Tb2W2Si2C in C2/m, (001) surface | RPBE | adsorption energy of H by RPBE: -0.67 eV | adsorption energy of N by RPBE: -0.78 eV | adsorption energy of H less that of N by RPBE: 0.10 eV